| Compound | Space group | System | Method | Remark | Result |
|---|---|---|---|---|---|
| Al$_{3}$Cu$_{2}$ | P-3m1 | Ge at the Al position (11-fold site), under +1.6% of biaxial strain in the (0001) plane, 1 in 27 | PBE | - | D(E) averaged from about 0.4 eV below to about 0.4 eV above E$_{F}$ 0.300 states/eV per atom |
| RuTiSr$_{2}$O$_{6}$ | P4/mmm | - | r²SCAN | - | D(E) averaged from about 0.4 eV below to about 0.4 eV above E$_{F}$ 0.155 states/eV per atom; spin polarisation in the vicinity of the Fermi level -86.38 %; highest spin magnetic moment among all atomic sites 1.088 Bohr magnetons |
| ordered Ta$_{0.8}$Nb$_{0.2}$C | R-3m | neutral Nb vacancy, 40-atom cell | PBEsol | - | D(E) averaged from about 0.4 eV below to about 0.4 eV above E$_{F}$ 0.298 states/eV per atom |
| Ca5Si3 | Fmmm | - | r²SCAN | doubtful | D(E) averaged from about 0.4 eV below to about 0.4 eV above E$_{F}$ 0.320 states/eV per atom |
| Ga$_{4}$Sr | I4/mmm | Cd at the Ga position (4-fold site), 2.78% Cd | PBEsol | - | D(E) averaged from about 0.4 eV below to about 0.4 eV above E$_{F}$ 0.267 states/eV per atom |
| L12 Au$_{3}$Pd | - | neutral Pd antisite on the Au site, 32-atom cell | PBEsol | doubtful | D(E) averaged from about 0.4 eV below to about 0.4 eV above E$_{F}$ 0.417 states/eV per atom |
| NbTi$_{2}$CN$_{2}$ | Imm2 | P at the N position (site 2 of 2), 25% P | r2SCAN+rVV10 | - | D(E) averaged from about 0.4 eV below to about 0.4 eV above E$_{F}$ 0.335 states/eV per atom |
| ordered Ba$_{0.5}$Sr$_{0.5}$Pb | Pm | - | PBE | - | D(E) averaged from about 0.4 eV below to about 0.4 eV above E$_{F}$ 0.478 states/eV per atom; formation energy referenced to the Cmcm phases of BaPb and SrPb 4.214 meV/atom |
| C54-TiSi$_{2}$ | - | vanadium at the Ti position, 12.5% V | PBE | - | D(E) averaged from about 0.4 eV below to about 0.4 eV above E$_{F}$ 0.340 states/eV per atom |
| BaAg5 | P6/mmm | under -0.8% of biaxial strain in the (0001) plane | r²SCAN | - | D(E) averaged from about 0.4 eV below to about 0.4 eV above E$_{F}$ 0.424 states/eV per atom |
| TiW7 | Cmmm | Ta substituting for W (site 1 of 4), 14.3% Ta | r2SCAN+D3(BJ)-ATM | - | D(E) averaged from about 0.4 eV below to about 0.4 eV above E$_{F}$ 0.640 states/eV per atom |
| ErP | Fm-3m | - | r²SCAN | doubtful | D(E) averaged from about 0.4 eV below to about 0.4 eV above E$_{F}$ 1.903 states/eV per atom; spin polarisation in the vicinity of the Fermi level -92.81 % |
| Ca4In2N | I41/amd | neutral C interstitial, 28-atom cell | PBEsol | - | D(E) averaged from about 0.4 eV below to about 0.4 eV above E$_{F}$ 0.374 states/eV per atom |
| WNb$_{3}$O$_{8}$ | C2/m | - | optB88-vdW | - | D(E) averaged from about 0.4 eV below to about 0.4 eV above E$_{F}$ 0.452 states/eV per atom |
| Rh$_{4}$NiY | Cmmm | - | rSCAN | - | D(E) averaged from about 0.4 eV below to about 0.4 eV above E$_{F}$ 1.182 states/eV per atom |
| W$_{2}$ReO$_{9}$ | P-3m1 | - | PBEsol | - | D(E) averaged from about 0.4 eV below to about 0.4 eV above E$_{F}$ 0.139 states/eV per atom |